Calculated properties

Q: What does HSE06 give for the orthorhombic MoPt<sub>2</sub> (110) surface in Immm (9.0 Å thin film) (remark: doubtful: it includes the strain energy of another functional's geometry)?
A: The γ<sub>surf</sub> is 2.15 J/m².

Q: What does r2SCAN give for orthorhombic ordered Mg<sub>0.2</sub>Hg<sub>0.8</sub>Se<sub>0.2</sub>Te<sub>0.8</sub> in Imm2?
A: The calculated HOMO-LUMO gap is 0.000 eV.

Task: estimate the r2SCAN+rVV10 result for the rhombohedral CoCu<sub>3</sub>Ni (11-20) surface in R3m (5.0 Å thin film).
Answer: net magnetic moment μ 0.51 μB/atom

Task: estimate the PBEsol result for Si substituting for As (site 1 of 2) in SrLaAs2O8 in I-4 (1 in 4).
Answer: ΔE<sub>sub</sub> -2.12 eV

Q: What does r2SCAN give for tetragonal AlCoFe<sub>4</sub> in P4/mmm?
A: The N(E) within ~0.2 eV of E<sub>F</sub> is 0.560 states/eV per atom, the spin polarization P close to the Fermi level is -44.47 % and the largest single-site spin moment (m<sub>max</sub>) is 2.911 μ_B.

Q: What does PET-OMat-S+D3(BJ) (machine-learned potential) give for tetragonal As<sub>4</sub>BeCdSn<sub>2</sub> in I-4?
A: The heat of formation is -0.08 eV per atom.

Task: estimate the EAM (force field) result for the tetragonal AgCu<sub>5</sub>Pt<sub>4</sub> (101) surface in P4/mmm (8.1 Å thin film).
Answer: γ<sub>surf</sub> 2.22 J/m²

Task: estimate the LDA result for Cu<sub>i</sub><sup>0</sup> in rhombohedral F<sub>6</sub>HgNa<sub>3</sub> in R3 (30-site supercell, all Δμ = 0 relative to the elemental phases) (remark: doubtful: it includes the strain energy of another functional's geometry).
Answer: ΔE<sub>f</sub> -4.17 eV

Q: What does PBEsol+D3 give for monoclinic AgAs<sub>2</sub>Na<sub>5</sub> in C2/m?
A: The mean atomic volume is 22.6 Å3/atom.

Q: What does HSE12 give for the (001) surface of tetragonal YNbO4 in I41/a (5.4 Å film)?
A: The calculated E<sub>g</sub> is 6.42 eV.
Experimentally, bulk YNbO4 (C2/c) has an optical gap of 4.3 eV (luminescence excitation spectrum).

Q: What does PET-OMat-S (machine-learned potential) give for Ti<sub>Hf</sub> in C14 Fe<sub>2</sub>Hf (1-in-12 replacement)?
A: The ΔE<sub>sub</sub> is 0.09 eV.

Task: estimate the r2SCAN+D3(BJ) result for Ti<sub>V</sub> in tetragonal LiN<sub>2</sub>V in I-42d (1-in-10 replacement).
Answer: total spin moment per cell 1 μ_B and largest single-site spin moment (m<sub>max</sub>) 0.059 μ_B

Task: estimate the HSEsol result for the (110) surface of Mg2Cr2O7 in C2/m (14.8 Å film) (remark: doubtful: the cells may be in different spin or electronic states, so their differences needn't come from the stated change).
Answer: CBM depth below vacuum 4.37 eV

Task: estimate the LDA result for the (010) surface of Cd3HgS3Se in Cm (8.4 Å film).
Answer: CBM depth below vacuum 4.40 eV

Task: estimate the r2SCAN result for orthorhombic ordered Ta<sub>0.5</sub>Nb<sub>0.5</sub>Pt<sub>3</sub> in Pmm2.
Answer: density ρ 19.20 g cm⁻³, mean nearest-neighbour distance 2.777 angstrom, mean separation ⟨d⟩ between tantalum and its 12 closest neighbors 2.802 angstrom and mean separation ⟨d⟩ between niobium and its 12 closest neighbors 2.803 angstrom

Task: estimate the r2SCAN result for V<sub>Ti</sub><sup>0</sup> in rhombohedral ordered Zr<sub>0.5</sub>Ti<sub>0.5</sub>As in R3m (supercell size: 28 atoms).
Answer: N(E) within ~0.4 eV of E<sub>F</sub> 0.421 states/eV per atom

Q: What does PBEsol give for a (100) slab of InPd<sub>7</sub> (around 8 angstroms thick, outermost indium swapped out for aluminum)?
A: The N(E) within ~0.2 eV of E<sub>F</sub> is 1.302 states/eV per atom.

Task: estimate the HSE06 result for Ca<sub>Ba</sub> (site 1 of 2) in rhombohedral Ba<sub>4</sub>La<sub>3</sub>Te<sub>8</sub>Y in R-3m (1-in-8 replacement).
Answer: ΔE<sub>sub</sub> 0.94 eV

Q: What does MACE-MPA-0 (machine-learned potential) give for tetragonal Ag<sub>3</sub>GaPd<sub>4</sub> in I4/mmm?
A: The mean atomic volume is 16.2 Å3/atom.

Task: estimate the PBEsol result for Cl<sub>N</sub> (3-fold site) in hexagonal BaHf<sub>3</sub>N<sub>4</sub> in P6<sub>3</sub>/mmc (1-in-24 replacement).
Answer: N(E) within ~0.4 eV of E<sub>F</sub> 0.274 states/eV per atom

Q: What does HSE06 give for the tetragonal As<sub>2</sub>BaMg<sub>2</sub> (100) surface in I4/mmm (8.6 Å thin film)?
A: The ionization energy is 4.24 eV.

Task: estimate the LDA result for the orthorhombic CaPb<sub>4</sub>S<sub>5</sub> (001) surface in Immm (10.4 Å thin film).
Answer: CBM depth below vacuum 4.07 eV

Q: What does PBEsol give for V<sub>K</sub><sup>0</sup> (next to 4 Au and 2 I) in tetragonal AuI<sub>4</sub>K<sub>5</sub> in I4/mmm (supercell size: 30 atoms) (remark: doubtful)?
A: The total spin moment per cell is 0.332 μ_B and the largest single-site spin moment (m<sub>max</sub>) is 0.053 μ_B.

Task: estimate the HSE06 result for the tetragonal BaGe<sub>3</sub>Pt (100) surface in I4mm (9.1 Å thin film) (remark: doubtful).
Answer: N(E) within ~0.2 eV of E<sub>F</sub> 0.307 states/eV per atom